Formula & Symmetry & System & Functional & Result \\
\hline
InPd$_{12}$Zr$_{3}$ & P4/mmm, no. 123 & - & DFT (PBEsol) & average DOS within approximately ±0.4 eV of the Fermi level 0.196 states/eV per atom \\
BiNaK$_{2}$ & P6$_{3}$/mmc, no. 194 & (10-10) surface plane, 14.8 Å thick film & DFT (PBEsol) & computed VBM–CBM gap 0.00 eV \\